Calculated properties

Compound & Space group & Case & Theory & Remark & Result \\
\hline
CuMgRhO$_4$ & Imma & at a temperature of 600 K & r²SCAN & - & frequency below which heat is carried (50%) 67 cm-1; frequency below which heat is carried (90%) 180 cm-1 \\
willemite (zinc silicate) & - & - & r²SCAN & - & rms displacement along one axis at 298 K (Zn) 0.087 Å; rms displacement along one axis at 298 K (Si) 0.074 Å; rms displacement along one axis at 298 K (O) 0.095 Å \\
HoOF & R-3m & - & r²SCAN & - & isochoric specific heat at 298 K 0.309 J/(g K) \\
CdAsP & I212121 & - & r²SCAN & - & vibrational free energy (50 K) 33 meV/atom; vibrational free energy (100 K) 28 meV/atom; vibrational free energy (200 K) 8 meV/atom; vibrational free energy (298 K) -24 meV/atom; vibrational free energy (600 K) -161 meV/atom; vibrational free energy (1000 K) -402 meV/atom \\
ErPdAl & Pnma & - & r²SCAN & - & plasma energy (a) 3.9 eV; plasma energy (b) 4.2 eV; plasma energy (c) 3.0 eV \\
SrRuTeO6 & P312 & - & r²SCAN and HSE06 & - & highest polar longitudinal frequency 706 cm-1 \\
Sr$_2$Ga$_2$SiO$_7$ & P2$_1$ & - & r²SCAN & signs depend on the cell's orientation & electrons' part of the Pockels coefficient (r63) -0.01 pm/V; electrons' part of the Pockels coefficient (r52) -0.01 pm/V; electrons' part of the Pockels coefficient (r32) 0.06 pm/V; electrons' part of the Pockels coefficient (r22) -0.18 pm/V; electrons' part of the Pockels coefficient (r41) -0.01 pm/V; electrons' part of the Pockels coefficient (r61) -0.08 pm/V \\
BaSrCa$_2$S$_4$ & Imma & - & HSE06 & - & electronic permittivity 4.41; refractive index 2.10; birefringence 0.005; reflectance below the gap 0.126; electronic polarisability 26.7 Å³ per formula unit \\
Ba2GaAsO & P21/m & at 600 K & r²SCAN+rVV10 & - & lattice thermal conductivity (a) 0.72 W/(m K); lattice thermal conductivity (b) 1.0 W/(m K); lattice thermal conductivity (c) 0.71 W/(m K) \\
Ag$_2$CdSiTe$_3$Se & Cm & - & r²SCAN+rVV10 & without LO-TO splitting & highest zone-center phonon 380 cm⁻¹ \\
monoclinic NaCs$_2$AsO$_4$ & P2$_1$/m & at a temperature of 300 K & r²SCAN & - & frequency below which heat is carried (50%) 30 cm-1; frequency below which heat is carried (90%) 97 cm-1 \\
Er$_2$Sn$_2$O$_7$ (erbium stannate) & Fd-3m & - & r²SCAN & - & strongest infrared line 345 cm-1; strongest infrared line's intensity 3960 km/mol; total infrared intensity 8097 km/mol; highest polar longitudinal frequency 707 cm-1 \\
MnPt$_3$O$_8$ & R-3m & - & r²SCAN+rVV10 & - & mean on site force constant (Mn) 381 N/m; mean on site force constant (Pt) 695 N/m; mean on site force constant (O) 265 N/m \\
BaCr$_4$S$_7$ & P2$_1$/c & at a temperature of 600 K & r²SCAN & - & lattice thermal conductivity 0.87 W/(m K); isotopically pure lattice thermal conductivity 0.88 W/(m K); lattice thermal conductivity in 100 nm grains 0.82 W/(m K); lattice thermal diffusivity 0.42 mm²/s; isochoric heat capacity 2.09 MJ/(m³ K); heat capacity weighted anharmonic linewidth percent of frequency 5.7 \\
CuSO$_4$·H$_2$O & P-1 & - & r²SCAN & - & magnetic moment 0.0 μB per atom \\
CuNbN$_2$ & R-3m & free carriers (electrons) & r²SCAN + SOC & The undoped crystal's own electrons and holes change the coefficient by 10 μV/K or more up to 10¹⁸ per cm³ at 600 K and up to 10¹⁹ at 900 K, and the second set's often at heavier doping and lower temperature too. Those values hang on the gap, and on giving electrons and holes the same relaxation time. r2SCAN usually makes a gap too narrow. HSE06 gives these bands a gap of 1.12 eV & highest power factor over relaxation time (with a coefficient of at least 100 microvolt per K, 300 K) 11 ×10¹⁰ W/(m K² s); highest power factor over relaxation time (with a coefficient of at least 100 microvolt per K, 600 K) 43 ×10¹⁰ W/(m K² s) \\
sodalite-type Sr$_4$Al$_6$O$_{12}$S & - & - & r²SCAN & - & highest phonon frequency 943 cm-1; mean phonon frequency 403 cm-1; Debye temperature of the mean phonon frequency 774 K; widest phonon gap 95 cm-1; zero point energy 75.0 meV/atom; isochoric specific heat at 298 K 0.559 J/(g K) \\
BaZrWO$_6$ & P-31c & - & r²SCAN & - & mean phonon frequency (Ba) 84 cm-1; mean phonon frequency (Zr) 216 cm-1; mean phonon frequency (W) 179 cm-1; mean phonon frequency (O) 439 cm-1 \\
MgScMoO$_4$ & Imma & - & r²SCAN+U & - & rms displacement along one axis at 0 K (Mg) 0.049 Å; rms displacement along one axis at 0 K (Sc) 0.040 Å; rms displacement along one axis at 0 K (Mo) 0.032 Å; rms displacement along one axis at 0 K (O) 0.052 Å \\
InSiS3 & P-31m & electrons & r²SCAN + SOC & - & Seebeck coefficient at 300 K (doping 1e+18 per cm³) -307 μV/K; Seebeck coefficient at 300 K (doping 1e+19 per cm³) -131 μV/K; Seebeck coefficient at 300 K (doping 1e+20 per cm³) -50 μV/K; Seebeck coefficient at 300 K (doping 1e+21 per cm³) -41 μV/K \\
CrTiGeO6 & P42nm & - & r²SCAN+U and HSE06 & has imaginary modes & electronic permittivity 6.16; refractive index 2.48; birefringence 0.057; reflectance below the gap 0.181; electronic polarisability 13.3 Å³ per formula unit; highest polar longitudinal frequency 841 cm-1 \\
pyrochlore yttrium zirconate & - & - & r²SCAN & - & volume 13 Å³ per atom \\
α-magnesium orthogermanate & - & at a temperature of 600 K & r²SCAN & - & frequency below which heat is carried in 100 nm grains (50%) 100 cm-1; frequency below which heat is carried in 100 nm grains (90%) 248 cm-1 \\
Sr$_3$Ge$_2$B$_6$O$_{16}$ & P-1 & at a temperature of 600 K & r²SCAN & - & cubic forces at classical thermal displacements percent of harmonic 18; four phonon percent of heat carrying phonons scattering 17; tunnelling percent of conductivity 31 \\